First-principles data

* ZnInGa3 (space group Cm): PBEsol lowest optical phonon frequency at Γ (imaginary shown as negative) 36.79 cm-1
* CuCdZr (space group P-6m2, No. 187): MACE-MPA-0 (machine-learned potential) lowest optical phonon frequency at Γ (imaginary shown as negative) 49.85 cm-1
* LaHF2 (space group R3m, No. 160): r2SCAN+D3(BJ) (remark: doubtful) conduction-band effective mass 6.65 m₀
* In4GaP2As3 (space group Imm2, No. 44), (001) biaxial strain, ε = +1%: r2SCAN elastic strain energy 1.456 meV/atom, mean biaxial stress (tension positive) 0.881 GPa
* Ca3MgCu2 (space group P4/mmm), +0.5% biaxial strain in the (100) plane: PBEsol+D3(BJ) DOS within ~0.2 eV of E_F 0.829 states/eV per atom
* Heusler SnRu2Hf: r2SCAN bulk modulus 220 GPa
* RhCu5 (space group Cmmm): HSE06 bulk modulus 149 GPa
* Al2In2S2TeSe (space group Pm, No. 6): DD-RSH-CAM calculated band-gap energy 1.77 eV